the reaction Hf(NH)I2* → Hf(NH)I* + I* on Hf/N-terminated HfN(100) by rev-vdW-DF2 (remark: the program warned about an electronic state) → length of the breaking Hf-I bond in the transition state 3.60 Å, imaginary frequency of the transition state (magnitude, rigid slab) 27 1/cm, net Bader charge of the adsorbate at the transition state -0.96 e, zero-point energy correction to the forward activation energy -0.01 eV